Calculations on a surface Al atom (bonded to 6 Ni and 3 Al, and to F and S of the adsorbate; 0.1 Å above the adsorbate-free surface's top heavy atom) beside reacted SF4 (split into S (on Al and Ni), 2 × F (on Al and Ni) and 2 × F (on Al)) on NiAl(110) (clean surface) (adsorption density 1.08 nm⁻²) with r2SCAN+rVV10 (remark: other products may be lower) yield a shortest bond length Al-Ni of 2.47 Å, a longest bond length Al-Ni of 2.67 Å, a shortest bond length Al-Al of 2.86 Å, a longest bond length Al-Al of 2.98 Å, a bond length Al-F (to the adsorbate) of 1.73 Å and a bond length Al-S (to the adsorbate) of 2.42 Å.